{"formula": "B20 nickel monosilicide", "xc": "DFT-HSE06", "D(E) averaged from about 0.4 eV below to about 0.4 eV above EF [states/eV per atom]": 0.250}
{"formula": "SrAuSi", "sg": "P-6m2", "case": "Li_Au, on 1 of 8 sublattice sites", "xc": "DFT-PBEsol", "D(E) averaged from about 0.4 eV below to about 0.4 eV above EF [states/eV per atom]": 0.564}
{"formula": "BaHfP₂", "sg": "C2/m", "xc": "MS0", "D(E) averaged from about 0.4 eV below to about 0.4 eV above EF [states/eV per atom]": 0.138}
{"formula": "V4W3Cr", "sg": "P4/mmm", "case": "neutral Cr-on-V antisite (8-fold site), 32-atom cell", "xc": "DFT-r2SCAN", "D(E) averaged from about 0.4 eV below to about 0.4 eV above EF [states/eV per atom]": 0.860}
{"formula": "1T-platinum diselenide", "sg": "P-3m1", "case": "Bi_Pt, on 1 of 9 sublattice sites", "xc": "DFT (LDA)", "D(E) averaged from about 0.4 eV below to about 0.4 eV above EF [states/eV per atom]": 0.233}
{"formula": "Ti₄AgC₃", "sg": "P6₃/mmc", "case": "B_C (site 2 of 2), 16.7% B doping", "xc": "MS-B86bl", "D(E) averaged from about 0.4 eV below to about 0.4 eV above EF [states/eV per atom]": 0.506}
{"formula": "RuCo₄Cu₃", "sg": "Pmmm", "xc": "SOGGA", "D(E) averaged from about 0.4 eV below to about 0.4 eV above EF [states/eV per atom]": 1.213, "spin polarization around the Fermi energy [%]": -41.39, "largest on-site spin moment [μB]": 1.619}
{"formula": "NiCu", "sg": "P6₃/mmc", "case": "V_Ni[0], cell size N_atoms = 36", "xc": "DFT-r2SCAN", "remark": "doubtful", "D(E) averaged from about 0.4 eV below to about 0.4 eV above EF [states/eV per atom]": 0.947, "net spin magnetisation per cell [μB]": 5.924}